| Crystal | Space group | System | Theory | Remark | Highest optical phonon frequency at Γ [1/cm] |
|---|---|---|---|---|---|
| chalcopyrite AgAlS2 | - | under 0.5 GPa pressure | DFT-r2SCAN | without LO-TO splitting | 445 |
| ordered MgSe0.5Te0.5 | R-3m | under 2 GPa pressure | DFT-PBEsol | without LO-TO splitting | 313 |
| CaGeAs2 | I-42d | - | PET-OMat-S+D3(BJ) (machine-learned potential) | without LO-TO splitting | 283 |
| Ni2AuCu | Cmmm | - | DFT-r2SCAN | without LO-TO splitting | 261 |
| PdAuCoSn2 | P3m1 | - | PET-OMat-S (machine-learned potential) | without LO-TO splitting | 203 |
| TiPd7 | Fm-3m | +3% biaxial strain in the (001) plane, other dimensions held | GFN1-xTB (tight binding) | without LO-TO splitting | 186 |
| La3CAs | Pm-3m | - | PET-MAD-S 1.6 (machine-learned potential) | without LO-TO splitting | 228 |
| TiPt2Se6 | P-3m1 | at 8 GPa | GFN1-xTB (tight binding) | without LO-TO splitting | 285 |